Calculated properties

[r2SCAN+rVV10] shorted capacitor of wurtzite Al0.67Sc0.33N (0001) on Ti-ended TiN(111) and under W(110), 8 cation planes thick, ordered alloy with zigzag chains of the rarer cation, rock-salt TiN and bcc W strained to fit the film, abrupt single-domain model, polarized toward the top interface (remark: not checked against measurements; the bottom electrode is strained by up to 5.6%): polarisation along the film normal at mid-thickness as a proportion of its bulk value = 105 %
[r2SCAN+rVV10] MFM capacitor at V = 0 (film: Pca21 Hf0.5Zr0.5O2 (111), both electrodes: Ru (0001)), film of 6 cation layers, cation-ordered alloy, lattice-matched hcp Ru, sharp interfaces and one domain, cubic fluorite as the P = 0 reference, first metal plane of the top electrode made of Nb, P up, toward the top interface (remark: not checked against measurements; the film became distorted at an interface): polarisation along the film normal at mid-thickness as a proportion of its bulk value = 82 %